Q: What does HISS give for Au5Cu [P4/mmm]?
A: The calculated band gap Eg is 0.00 eV.

Q: What does r2SCAN+D3(BJ) give for a neutral As-on-Ga antisite (site 4 of 4) in In3Ga4P6As [Cm] (28-atom cell, from the pure elements) (remark: doubtful: it includes the strain energy of another functional's geometry)?
A: The ΔEf is 2.63 eV.

Task: estimate the DFT-HSE06 result for Ru at the Ir position (RuIr) in NaBaIrH6 [F-43m] (1 out of 4).
Answer: total spin moment per cell 1 μ_B and maximum local spin moment 0.940 μ_B

Q: What does PET-MAD-S 1.6 (machine-learned potential) give for Ag2SnSSe2 [Cmc21]?
A: The Voigt–Reuss–Hill shear modulus is 8.96 GPa, the Young's modulus (Voigt–Reuss–Hill average) is 24.99 GPa, the Hill-averaged Poisson ratio is 0.395, the longitudinal sound speed in the polycrystalline material is 3.074 km s⁻¹, the vt (polycrystal) is 1.279 km s⁻¹ and the θD from the mean sound velocity is 144.5 K.

Q: What does r2SCAN-L give for Pt3Pb7 [Im-3m]?
A: The density of states within about 0.4 eV of the Fermi energy is 0.499 states/eV per atom.

Q: What does DFT-PBEsol give for BiSb3Si6S18 [P3]?
A: The V/N is 25.4 A^3/atom.

Q: What does DFT-PBEsol give for a (10-10)-oriented surface of RhPdAs [P-62m] (slab thickness = 11.1 Å)?
A: The vacuum work function is 4.78 eV.

Task: estimate the HLE17 result for Sb substituting for S in AgCNS [C2/c] (1 in 8).
Answer: total spin moment per cell 0.996 μ_B and maximum local spin moment 0.302 μ_B

Q: What does rVV10 give for Bi at the Se position (Bi_Se) (site 1 of 4) in VSe2 [P-6m2] (1 out of 24)?
A: The density of states within about 0.4 eV of the Fermi energy is 0.542 states/eV per atom, the near-EF spin polarization is -38.59 %, the total spin moment per cell is 10.2 μ_B and the maximum local spin moment is 0.919 μ_B.

Q: What does r2SCAN+SOC give for W8Ge2GaSi13 [Cm] (mid pair) (remark: doubtful: it includes the strain energy of another functional's geometry)?
A: The energy of the pair relative to the two isolated defects is 0.249 eV.

Q: What does DFT-r2SCAN give for Nb4NiPdS8 [P-1]?
A: The density of states within about 0.4 eV of the Fermi energy is 0.574 states/eV per atom and the alloy formation enthalpy from the C2/m parent compounds Nb2PdS4 and Nb2NiS4 is 8.497 meV atom⁻¹.

Task: estimate the MACE-MPA-0+D3(BJ) (machine-learned potential) result for InAl4Sb5 [Imm2].
Answer: V/N 29.9 A^3/atom

Task: estimate the r2SCAN50 result for Ga at the Cd position (GaCd) in Fr2CdSe2 [Ibam] (1 out of 6) (remark: doubtful: the cell isn't fully relaxed).
Answer: calculated widest DOS gap near the Fermi level EF 2.395 eV, total spin moment per cell 1 μ_B and maximum local spin moment 0.240 μ_B

Task: estimate the PET-OMAD-S (machine-learned potential) result for LaScPt2Ge2 [P-3m1].
Answer: V/N 19.4 A^3/atom

Q: What does DFT-HSE06 give for Au at the Pd position (AuPd) (next to 3 Ca and 6 In) in CaPdIn [P31m] (1 out of 9)?
A: The density of states within about 0.4 eV of the Fermi energy is 0.403 states/eV per atom.

Task: estimate the mBEEF result for Sr3TaNbO8 [R3m].
Answer: electron effective mass 0.47 m0